DFT results

Au (111)–HfSiO₄ (101) interface by r2SCAN+rVV10 -> interfacial spacing d 2.55 angstrom
amorphous Si₀.₆La₀.₄O₁.₈/1L-MoTe₂ stack by r²SCAN (remark: a learned potential made the glass; this method failed its lab check) -> density ρ of the insulating film 4.076 g/cm³, high-frequency dielectric constant of the insulator 2.962